Calculated properties

| Formula | Space group | Method | Bulk modulus K [GPa] |
|---|---|---|---|
| Zn₁₇Th₂ | R3̄m, No. 166 | DFT-r2SCAN | 102 |
| CaAl2C2 | P63/mmc | DFT-r2SCAN | 130 |
| Pd₇S₈ | P4̄, No. 81 | DFT-r2SCAN | 80 |
| CuSiPS | R3m, No. 160 | r²SCAN+rVV10 | 101 |